DFT results

Calculations on magnesium mercury cadmium telluride (Mg₂HgCdTe₄) (space group P3m1, no. 156) with DFT (PBEsol) yield an incompressibility of 39 GPa. With SevenNet-0 (machine-learned potential), we obtain for ScNbO4 (space group C2/c) an incompressibility of 137 GPa.